Calculated properties

We ran r²SCAN on HSE06 geometries on Pt on Si's site next to Zn on Si's site in diamond cubic Si (Fd-3m) (charge -1, spin 1/2, about Cs symmetry, nucleus: Pt with 3 Si at 2.32 to 2.34 Å and 1 Zn at 2.54 Å, part of the defect and with the most spin) (remark: transition-metal guests' couplings missed their lab check; sensitive to the k-mesh; much of the isotropic part may be the PAW potential's error; rough, as it's sensitive to the k-mesh; the orbital term is left out, and may be large; in a test radical the isotropic part was over 25% off the all-electron value) and found that its isotropic ¹⁹⁵Pt hyperfine coupling constant A<sub>iso</sub> is -375 MHz.